* fcc-Cu(111)/bcc-W(110) (2 ML)/fcc-Cu(111) junction, bottom-to-top order, 9:7:9 commensurate interface supercell (surface cells per layer), max. strain 1.7%, layer-to-layer twist of close-packed rows 7°, then 7°, top and bottom electrodes aligned: RPBE (remark: the same calculation in r2SCAN missed its lab check; an idealized interface) adhesion energy between the tungsten layer and the upper copper 2.98 J m-2
* perovskite NdGaO3, stress-free, space group Pnma, pseudocubic axes a ≤ b ≤ c: LDA (remark: this method missed its lab check) cell length a 3.818 Å, length of lattice vector b 3.833 Å, unit-cell edge length c 3.833 Å, V/Z 56.08 Å3
* Si–O scission (cluster: Si(CH3)(OH)2-OSiH3, model for: low-k OSG, etchant: aq. OH⁻), microsolvated by 3 extra waters, 1 mol/L etchant, associative route: ωB97M-V/SMD//B3LYP-D4 (remark: this method missed its lab check; the change with temperature is unreliable) Gibbs free energy barrier at 80 °C (largest rise from the reactants or any preceding minimum) 64.4 kJ/mol, log10 k (Eyring, per bond, k in s⁻¹, 80 °C, 1 M etchant) 3.3
* a-InGaZnO4, O atom (bonded to 2 Ga and 1 Zn; 3.04 Å from the defect) at interstitial H (charge -1; as H on metal; nearest metals Zn at 1.7 Å, Zn at 1.7 Å, In at 2.6 Å, Ga at 3.3 Å and Zn at 3.3 Å): r2SCAN (remark: such values missed their lab check; a learned potential made the glass; usually not the lowest form at this charge) oxygen-17 quadrupolar coupling C_Q 5.41 MHz, quadrupolar asymmetry parameter η_Q 0.28
* amorphous In-Ga-Zn-O (In:Ga:Zn = 2:1:1), Zn atom (neighbours O at 1.87, 1.88 and 1.99 Å; nearest metal Ga at 2.98 Å; 1.96 Å from the defect) at an O vacancy (charge +1; the missing O was bonded to 1 Ga and 2 Zn; nearest metals Ga at 1.8 Å, Zn at 2.0 Å, Zn at 2.8 Å, Zn at 3.0 Å and Zn at 3.3 Å): r2SCAN (remark: not checked against measurements; a learned potential made the glass; the isotropic part lacks core polarization; this form is never the stable one in HSE06) contact hyperfine coupling to the Zn-67 nucleus 19.5 MHz, principal ⁶⁷Zn hyperfine coupling constant of smallest magnitude 10.2 MHz, ⁶⁷Zn hyperfine principal value (intermediate in magnitude) 17.1 MHz, ⁶⁷Zn hyperfine tensor eigenvalue of greatest magnitude 31.2 MHz
* amorphous Ga-Zn-O with Ga:Zn = 2:1, Ga atom (bonded to 4 O at 1.81 to 1.93 Å), quenched sample no. 2, free of defects: LAK on r2SCAN geometries (remark: such values missed their lab check; a learned potential made the glass) ⁷¹Ga C_Q 22.3 MHz
* amorphous Ga-Zn oxide (Ga:Zn = 1:2), O atom (bonded to 1 Ga and 2 Zn at 1.80 to 1.93 Å), defect-free, quenched sample 2: LAK on r2SCAN geometries (remark: such values missed their lab check; a learned potential made the glass) oxygen-17 quadrupolar coupling C_Q 3.73 MHz
* amorphous In-Ga-Zn-O (In:Ga:Zn = 2:3:1), O atom (bonded to 2 In and 1 Ga; 2.00 Å from the defect) at an O vacancy holding two H (charge +2; as one H on metal and a hydroxyl; the missing O was bonded to 2 In, 1 Ga and 1 Zn; nearest metals Ga at 1.8 Å, In at 2.2 Å, Zn at 2.5 Å, In at 2.5 Å and In at 3.6 Å): r2SCAN (remark: not checked against measurements; a learned potential made the glass; without the cell's charged background, about 0.2 eV higher per unit of positive charge; with the core hole its sign may differ) initial-state chemical shift of the O 1s binding energy from its mean in the defect-free film 0.32 eV, initial-state chemical shift of the O 1s XPS binding energy from the same atom's defect-free value 0.22 eV
* CuAu-type LiBi, relaxed using the r2SCAN functional: LAK + Boltzmann transport with a constant mean free path (remark: the same calculation in r2SCAN missed its lab check; a component's sign depends on the scattering that is assumed; so anisotropic that a polycrystal's value can lie far from the mean) ordinary R_H at 295 K (H ∥ a, low-field limit, negative if electron-like) 1.40 ×10⁻¹⁰ m³/C, ordinary weak-field Hall coefficient at 295 K with the field along the c axis (negative for electron-like carriers) -0.374 ×10⁻¹⁰ m³/C, directional mean of the ordinary Hall coefficient for ω_cτ ≪ 1 at 295 K (R_H < 0 for electrons) 0.806 ×10⁻¹⁰ m³/C
* neutral O atom interacting with a neutral La atom in vacuum, b = 0 trajectory on the lowest electronic state found, as a function of relative translational energy: scalar-relativistic PBE0 (remark: not checked against measurements) classical turning point at 1000 eV 0.4753 Å
* amorphous In-Ga-O with In:Ga = 3:1, O atom (bonded to 2 In and 1 Ga; 3.10 Å from the defect) at an O vacancy holding two H (charge 0; as two H on metals; the missing O was bonded to 1 In and 2 Ga; nearest metals Ga at 1.8 Å, In at 2.2 Å, Ga at 2.5 Å, Ga at 2.9 Å and Ga at 3.5 Å): HSE06 on r2SCAN geometries (remark: such values missed their lab check; a learned potential made the glass) oxygen-17 quadrupolar coupling C_Q -5.51 MHz
* NH2 on Si(100)(2×1) with a single OH and a single H on each dimer, the OH groups aligned on one side of the row, coverage 0.85 per nm², reacted: its N on 2 Si, inserted into a surface bond, and in the surface 1 Si-Si bond opened: RPBE-D3//r2SCAN+rVV10 (remark: not checked against measurements; electrons probably enter the slab's conduction band, so it's sensitive to the cell and method; other products may be lower) E_ads for reactive adsorption from the gas phase (negative if exothermic) -2.19 eV
* initially unpassivated platinum (111) surface with oxygen adsorbed to an areal density of 5.0 atoms/nm², reaction O(g) → O(surface), periodic surface cell, 0.80 nm² in area: r2SCAN+rVV10 (remark: this method missed its lab check; r2SCAN+rVV10's magnetism here may be an artefact) average ΔE of reaction over the coverage range from zero to the present coverage -4.05 eV
* amorphous In-Ga-Zn-O (In:Ga:Zn = 1:3:2), O atom (bonded to 1 Ga and 2 Zn; 3.35 Å from the defect) at interstitial H (charge -1; as a hydroxyl; nearest metals Zn at 2.6 Å, In at 2.6 Å, In at 2.7 Å, Ga at 3.0 Å and Ga at 3.1 Å): LAK on r2SCAN geometries (remark: such values missed their lab check; a learned potential made the glass; metals trap two of the electrons, and in HSE06 such forms are almost never as stable as charge +1) oxygen-17 quadrupolar coupling C_Q 5.43 MHz
* amorphous Y2O3, reaction Y-O + H2O → Y-OH + H-O of one molecule with one Y-O bond, at one 2.32 Å bond picked for a low transition state, with the attacked Y bonded to 6 O, and the leaving O to 3 Y at angles of 96° and 131° to the bond: PBE0-D3(BJ) on r2SCAN+rVV10 geometries (remark: the same calculation in r2SCAN+rVV10 missed its lab check on reaction energies; a learned potential made the glass; other bonds change too; the search is unsure in glasses with a metal; the molecule falls apart with no barrier) net reaction energy E_rxn (reference: molecule in vacuum and empty glass matrix, negative values favorable) -1.40 eV
* polar tetragonal (P4mm) PbZr0.5Ti0.5O3(001) slab between the (001) faces of two short-circuited aluminum electrodes, 17 cation planes thick, ending in PbO, ordered alloy, fcc Al strained to fit the film, abrupt single-domain model: PBEsol on r2SCAN+rVV10 geometries (remark: the same calculation in HSE06 missed its lab check; an electrode reconstructed) E_C − E_F at the interface that the polarisation points away from 0.94 eV, electron Schottky barrier height with polarization pointing toward the interface 0.31 eV, p-type SBH (polarization away from the interface) 1.46 eV, hole barrier height for polarization directed toward the interface 2.09 eV
* second transition state in the aqueous oxidation of the Si-Si bond of Si(SiH3)3-SiH3 (a cluster model of silicon) by HO2⁻, 3 further explicit waters, etchant at 1 mol/L, multistep oxidation; at this point: Si-Si breaks: B3LYP-D4/C-PCM r(Si–Si_leaving) 3.049 Å, imaginary frequency magnitude 45 cm^-1
* gas-phase reaction ZrCl(OiPr)3 → Zr(OiPr)3 + Cl: a collision-limit estimate on ωB97M(2)//PBE0-D3(BJ) (remark: not checked against measurements) upper-limit estimate of log10(k_∞ / s⁻¹) at T = 200 °C -37.7, upper-limit estimate of log10(k_∞ / s⁻¹) at T = 300 °C -27.9, upper-limit estimate of log10(k_∞ / s⁻¹) at T = 400 °C -21.1
* an extra F atom in amorphous WSi2, in one cell, at the most stable site, with nearby atoms Si 1.68, Si 2.22, W 2.81 Å away: r2SCAN (remark: a learned potential made the glass) q_Bader(F) -0.94 e, estimated partial volume per F atom 11.1 Å3, maximum host-atom displacement (Si atom) 0.92 Å
* a (001) superlattice of rutile TiO2 and ZrO2, 2 and 1 cation planes in turn, stress-free, space group C2/c, the ideal rutile cell's axes a ≤ b, single domain at 0 K and fixed strain: r2SCAN+rVV10 with PBEsol's Born charges and ε∞ (remark: this method missed its lab check; the rutile cell can't hold a distortion that may lower it; its symmetry isn't settled; undoped rutile TiO2 comes out much too soft) dielectric constant perpendicular to the layers from a finite difference between ±1 MV/cm 106, out-of-plane polarisation induced by a field of 1 MV/cm 9.29 μC cm⁻², volumetric energy density on charging to 1 MV cm⁻¹ perpendicular to the layer planes 4.69 J/cm³
* gaseous PdF4⁺, in loosely held pieces, cation of: palladium tetrafluoride: ωB97M-V//ωB97X-D3(BJ) (remark: a ground state's spin is unsure) multiplicity of the electronic ground state 2
* alpha-Al2O3 [R-3c], vacancy of Al, charge -2, spin 1/2, about C1 symmetry, nucleus: Al with 6 O at 1.83 to 1.95 Å, 1.87 Å from the atom with the most spin: HSE06 (remark: the isotropic part lacks core polarization) isotropic component of the aluminum-27 hyperfine interaction -24.4 MHz, axial hyperfine coupling constant b of ²⁷Al with A∥ = a + 2b 1.25 MHz
* gas-phase electron-impact dissociative ionization e + TaCl4(O2CH) → TaCl4⁺ + O2CH + 2e: B2GP-PLYP-D3(BJ)//ωB97X-D3(BJ) (remark: not checked against measurements) 0 K thermochemical threshold energy 11.55 eV
* V_O+NH near the interface of amorphous SiO2 on amorphous InGaZnO4, d_int = 1.3 Å (in a-InGaZnO4, from interface #1): HISS (remark: one site in one model; a lower structure may be missing; the passivant doesn't stay bonded at the defect; includes a wider rearrangement of the stack; not checked against measurements) binding energy with respect to a gas-phase NH radical, positive when bound, with charge q = +2 before and after 1.59 eV
* WCl6 adsorbed on hydroxylated anatase TiO2(001), with 4.7 terminal OH per nm², coverage 0.78 per nm², intact: rev-vdW-DF2//r2SCAN+rVV10 (remark: not checked against measurements; the real surface's reconstruction is left out) adsorption energy, negative when adsorption is favourable -0.45 eV
* Si3N4 (amorphous), reaction Si-N + H2S → Si-SH + H-N of one molecule with one Si-N bond, at one 1.82 Å bond picked for a low transition state, with the attacked Si bonded to 4 N, and the leaving N to 3 Si at angles of 90° and 134° to the bond, before the molecule comes: r2SCAN+rVV10 (remark: a learned potential made the glass) QTAIM charge of the attacked Si center 3.05 e, q_Bader(leaving N) -2.28 e
* Magnéli phase Ti6O11: rev-vdW-DF2 (remark: has imaginary modes; open d shells are described poorly without a U; only collinear orders in a small cell were searched) net magnetisation per formula unit 0.77 μ_B, site magnetic moment (max.) 0.25 μ_B
* Al2 Mg1 [I41/amd, tetragonal], single-crystalline, specularity parameter p = 0, average over crystal orientations: PBEsol + a Boltzmann size-effect model (remark: not checked against measurements; its bulk resistivity comes from a calculation that missed its lab check) thin-film resistivity at 295 K and 5 nm thickness 12.6 μΩ-cm, thin-film resistivity at 295 K and 10 nm thickness 9.31 μΩ-cm, thin-film resistivity at 295 K and 20 nm thickness 7.48 μΩ-cm, thin-film resistivity at 295 K and 50 nm thickness 6.36 μΩ-cm
* scandium trialuminide [Pm-3m, cubic], H bound to the Sc vacancy, H coordination: 4 Al + 1 Sc: r2SCAN H LVM energy (lowest of 3 modes, fixed host) 49 meV, intermediate ħω of the three localized H modes in a rigid host lattice 72 meV, ħω_max of the three H modes (fixed host) 136 meV
* zinc blende Al0.83Sc0.17N with compensating cation and N vacancies on 2.08% and 2.08% of their respective sites, relaxed lattice parameters and positions (zero stress), one Al39Sc8N47 SQS, no configurational averaging: r2SCAN+rVV10 effective coordination number of aluminum 3.9, mean bond length at Al sites 1.894 Å, effective coordination number of scandium 3.8, mean bond length at Sc sites 2.062 Å, effective coordination number of nitrogen 3.8, mean bond length at N sites 1.912 Å
* B2 Rh6 Sn5 [P-62m, hexagonal], relaxed using the r2SCAN functional: PBEsol ρ₀λ product along a (constant mean free path approximation) 23.9 ×10⁻¹⁶ Ω m², c-axis ρ₀λ figure of merit in the constant-mean-free-path approximation 22.1 ×10⁻¹⁶ Ω m², ρ×λ figure of merit (constant mean free path, from the isotropic average of the conductivity tensor) 23.3 ×10⁻¹⁶ Ω m²
* polar orthorhombic (Pca21) ZrO2 with Ge on 3.12% of the cation sites and uncompensated vacancies on 1.56% of the O sites, stress-free, one quasi-random Zr31GeO63 cell, single domain, axis 1 the long one and 3 along the polarization as counted from fluorite: r2SCAN+rVV10 (remark: not checked against measurements) e33 -1.70 C/m2, e31 -1.68 C/m2, e32 -1.96 C/m2, e15 -0.39 C/m2, e24 0.71 C/m2